Simulation summary

1. Ga1 O1 P1 S3 (space group P1): DFT (PBEsol) (remark: doubtful: two programs disagree under PBEsol) hole mass (harmonic mean over directions) 1.248 m_e